compound  space group  system  theory  result
MgZn7Se8  F-43m  -  PBEsol, with HSE06's band energies  acoustic-mode share of the resistance to electron transport, to the nearest 5 percent 0.00 %; electron momentum relaxation time 53 fs; mobility of electrons along the most favourable axis, calculated with full matrix elements 630 cm² V⁻¹ s⁻¹; thermopower magnitude at an electron density of 10¹⁸ cm⁻³ from the same model 220 μV K⁻¹; DOS effective mass m*d of electrons with HSE06 band energies 0.14 m_e; electron mobility weighted by the density-of-states effective mass to the power 3/2 33 cm² V⁻¹ s⁻¹
GaMg₂BiO₆  R3  carriers: electrons  PBEsol, with HSE06's band energies  acoustic-mode share of the resistance to electron transport, to the nearest 5 percent 0.00 %; DOS effective mass m*d of electrons with HSE06 band energies 0.40 m_e
BeSi5C4N2  P-4m2  carriers: electrons  PBEsol, with HSE06's band energies  acoustic-mode share of the resistance to electron transport, to the nearest 5 percent 20 %; DOS effective mass m*d of electrons with HSE06 band energies 0.68 m_e
Li2PrGaS4  I-42m  carriers: electrons  PBEsol, with HSE06's band energies  acoustic-mode share of the resistance to electron transport, to the nearest 5 percent 5 %; DOS effective mass m*d of electrons with HSE06 band energies 2.68 m_e
Ag2BeGeSe4  I-4  carriers: electrons  PBEsol, with HSE06's band energies  acoustic-mode share of the resistance to electron transport, to the nearest 5 percent 5 %; DOS effective mass m*d of electrons with HSE06 band energies 0.16 m_e
SnKSb  P6₃mc  carriers: electrons  PBEsol, with HSE06's band energies  acoustic-mode share of the resistance to electron transport, to the nearest 5 percent 20 %; DOS effective mass m*d of electrons with HSE06 band energies 0.84 m_e
ordered W₀.₅Mo₀.₅Se₂  P6̄m2  carriers: electrons  PBEsol, with HSE06's band energies  acoustic-mode share of the resistance to electron transport, to the nearest 5 percent 30 %; DOS effective mass m*d of electrons with HSE06 band energies 1.38 m_e
GeSi3C4  P-4m2  carriers: electrons  PBEsol, with HSE06's band energies  acoustic-mode share of the resistance to electron transport, to the nearest 5 percent 30 %; DOS effective mass m*d of electrons with HSE06 band energies 0.47 m_e
CdI2-type silicon disulfide  P3̄m1  carriers: electrons  PBEsol, with HSE06's band energies  acoustic-mode share of the resistance to electron transport, to the nearest 5 percent 25 %; DOS effective mass m*d of electrons with HSE06 band energies 2.38 m_e
Hf₂CO₂  P3̄m1  carriers: both  PBEsol, with HSE06's band energies  acoustic-mode share of the resistance to electron transport, to the nearest 5 percent 10 %; DOS effective mass m*d of electrons with HSE06 band energies 0.88 m_e; hole mobility μh along the most favorable axis, calculated with full matrix elements 110 cm² V⁻¹ s⁻¹; basal-plane hole mobility (tetragonal, trigonal or hexagonal crystal) 110 cm² V⁻¹ s⁻¹; c-axis hole mobility (tetragonal, trigonal or hexagonal crystal) 12 cm² V⁻¹ s⁻¹; hole weighted mobility μw (mobility × DOS mass^(3/2)) 230 cm² V⁻¹ s⁻¹
Be₂CuBSe₄  I4̄2m  carriers: electrons  PBEsol, with HSE06's band energies  acoustic-mode share of the resistance to electron transport, to the nearest 5 percent 15 %; DOS effective mass m*d of electrons with HSE06 band energies 0.59 m_e
zinc-blende GeSi  F-43m  -  PBEsol, with HSE06's band energies  acoustic-mode share of the resistance to electron transport, to the nearest 5 percent 55 %; electron momentum relaxation time 140 fs; mobility of electrons along the most favourable axis, calculated with full matrix elements 870 cm² V⁻¹ s⁻¹; thermopower magnitude at an electron density of 10¹⁸ cm⁻³ from the same model 440 μV K⁻¹; DOS effective mass m*d of electrons with HSE06 band energies 1.14 m_e; relative contribution of acoustic modes to the resistivity of holes, to the nearest 5% 50 %
PtK₂H₄  P4/mmm  carriers: electrons  PBEsol, with HSE06's band energies  acoustic-mode share of the resistance to electron transport, to the nearest 5 percent 0.00 %; DOS effective mass m*d of electrons with HSE06 band energies 0.42 m_e
BiSbS3  Pnma  -  PBEsol, with HSE06's band energies  acoustic-mode share of the resistance to electron transport, to the nearest 5 percent 5 %; electron momentum relaxation time 20 fs; mobility of electrons along the most favourable axis, calculated with full matrix elements 89 cm² V⁻¹ s⁻¹; thermopower magnitude at an electron density of 10¹⁸ cm⁻³ from the same model 380 μV K⁻¹; DOS effective mass m*d of electrons with HSE06 band energies 0.51 m_e; electron mobility weighted by the density-of-states effective mass to the power 3/2 25 cm² V⁻¹ s⁻¹
InAl3O6  R3  carriers: electrons  PBEsol, with HSE06's band energies  acoustic-mode share of the resistance to electron transport, to the nearest 5 percent 10 %; DOS effective mass m*d of electrons with HSE06 band energies 0.38 m_e
WSe2  P-6m2  carriers: electrons  PBEsol, with HSE06's band energies  acoustic-mode share of the resistance to electron transport, to the nearest 5 percent 20 %; DOS effective mass m*d of electrons with HSE06 band energies 1.05 m_e